Computed values

[DFT (PBEsol)] TaW in P-1, neutral W vacancy (site 3 of 4), 32-atom cell: DOS near EF (about ±0.4 eV) = 0.758 states/eV per atom
[SOGGA11] Sr2YScAu4Zn4 in C2/m: DOS near EF (about ±0.4 eV) = 0.702 states/eV per atom
[DFT (PBEsol)] CuZn15 in No. 187 (remark: doubtful): DOS near EF (about ±0.4 eV) = 0.180 states/eV per atom
[DFT-LDA] Hf2Ta2CN3 in No. 164: DOS near EF (about ±0.4 eV) = 0.310 states/eV per atom
[N12] hcp ruthenium metal, substitutional Ir dopant, 1 in 36: DOS near EF (about ±0.4 eV) = 0.829 states/eV per atom
[DFT (PBEsol)] Pt3Cu7 in No. 2, neutral Cu vacancy (site 4 of 4), 30-atom cell: DOS near EF (about ±0.4 eV) = 0.540 states/eV per atom
[r²SCAN+rVV10] SrAcFeO4 in No. 107, neutral Fe vacancy, 35-atom cell: DOS near EF (about ±0.4 eV) = 0.097 states/eV per atom, near-EF spin polarization = 82.72 %, total spin magnetic moment of the cell = 17 Bohr magnetons, maximum spin magnetic moment on a single atom = 3.365 Bohr magnetons
[MS-PBEl] PtPdAgAl in P4mm, Ge substituting for Al, 1 in 8: DOS near EF (about ±0.4 eV) = 0.269 states/eV per atom
[DFT (r2SCAN)] Ta3VIr2Co4 in Amm2: DOS near EF (about ±0.4 eV) = 0.828 states/eV per atom, E_mix (ref. Ta2IrCo2 and V2IrCo2, both P4/mbm) = 14.06 meV/atom
[DFT (r2SCAN)] TiTaW14 in No. 65, neutral W vacancy (site 5 of 6), 32-atom cell: DOS near EF (about ±0.4 eV) = 0.513 states/eV per atom
[DFT (r2SCAN)] Ti2MnFePt2Al2 in No. 115, Co dopant on a Fe site, 1 in 4: DOS near EF (about ±0.4 eV) = 0.243 states/eV per atom, near-EF spin polarization = 43.53 %, total spin magnetic moment of the cell = 4.999 Bohr magnetons, maximum spin magnetic moment on a single atom = 1.765 Bohr magnetons
[HSEsol] Ti5MoZn4 in No. 123, neutral antisite Zn on the Ti sublattice (site 2 of 3), 40-atom cell: DOS near EF (about ±0.4 eV) = 0.556 states/eV per atom
[r²SCAN+rVV10] Nb2CSe2 in No. 164: DOS near EF (about ±0.4 eV) = 0.246 states/eV per atom
[hybrid DFT (HSE06)] TiVAl2 in P4/mmm, Sc substituting for Ti, 1 in 9: DOS near EF (about ±0.4 eV) = 0.424 states/eV per atom
[DFT (r2SCAN)] Pd7Cu2 in No. 162: DOS near EF (about ±0.4 eV) = 1.268 states/eV per atom
[r²SCAN+D3(BJ)] Y4SiSb2 in No. 122: DOS near EF (about ±0.4 eV) = 0.770 states/eV per atom
[LAK] Ti6CuAl5 in No. 65: DOS near EF (about ±0.4 eV) = 0.832 states/eV per atom
[PBEsol+SOC] Yb4Rh7Sb6 in No. 229, Co dopant on a Rh site (6-fold site), 1 in 14 (remark: 4f moments left out): DOS near EF (about ±0.4 eV) = 0.419 states/eV per atom, maximum spin magnetic moment on a single atom = 1.043 Bohr magnetons, maximum absolute site-resolved orbital moment m_orb = 0.102 Bohr magnetons
[SCAN] Pt2Sn3 in P63/mmc: DOS near EF (about ±0.4 eV) = 0.283 states/eV per atom
[r²SCAN-L] Nb4N5 in No. 87, Na dopant on a Nb site, 6.25% Na: DOS near EF (about ±0.4 eV) = 0.203 states/eV per atom
[hybrid DFT (HSE06)] PtAgCu3 in No. 107, neutral antisite Pt on the Cu sublattice (next to 9 Cu and 4 Pt), 25-atom cell: DOS near EF (about ±0.4 eV) = 0.305 states/eV per atom
[GAM] Sn5HgSe6 in No. 12: DOS near EF (about ±0.4 eV) = 0.280 states/eV per atom
[DFT-LDA] Mn5Si in P-62m, neutral Si-on-Mn antisite (next to 10 Mn and 2 Si), 36-atom cell: DOS near EF (about ±0.4 eV) = 1.071 states/eV per atom
[DFT-LDA] Pd3CuZn2 in No. 123, neutral Cu vacancy, 24-atom cell: DOS near EF (about ±0.4 eV) = 0.282 states/eV per atom
[HSE03] ordered TiMoS2.5Te1.5 in No. 156, neutral Te vacancy (site 3 of 3), 36-atom cell: DOS near EF (about ±0.4 eV) = 0.320 states/eV per atom
[r²SCAN+SOC] ZrZnGa2 in No. 123: DOS near EF (about ±0.4 eV) = 0.253 states/eV per atom
[DFT (r2SCAN)] RhAu2Zn3 in No. 123, neutral Zn vacancy (14-fold site), 24-atom cell: DOS near EF (about ±0.4 eV) = 0.282 states/eV per atom
[optPBE-vdW] MnFe5CoNi in No. 71, neutral H interstitial defect, 32-atom cell: DOS near EF (about ±0.4 eV) = 1.101 states/eV per atom, near-EF spin polarization = -8.53 %, total spin magnetic moment of the cell = 67.33 Bohr magnetons, maximum spin magnetic moment on a single atom = 2.516 Bohr magnetons
[r²SCAN+SOC] Pd2AuSi4 in No. 166, Ge dopant on a Si site (7-fold site), 1 in 28: DOS near EF (about ±0.4 eV) = 0.290 states/eV per atom
[LDA (VWN)] L21 MnCu2Al, Si dopant on an Al site, 25% Si (remark: doubtful: the k-mesh, or the interpolation on it, may be too coarse): DOS near EF (about ±0.4 eV) = 0.408 states/eV per atom, near-EF spin polarization = -21.26 %
[DFT (r2SCAN)] Ca2Zn6Si3 in P31m, neutral Zn vacancy (4-fold site), 33-atom cell: DOS near EF (about ±0.4 eV) = 0.250 states/eV per atom
[rev-vdW-DF2] ordered W0.25Mo0.75C in No. 31, neutral Mo vacancy (site 3 of 3), 32-atom cell: DOS near EF (about ±0.4 eV) = 0.268 states/eV per atom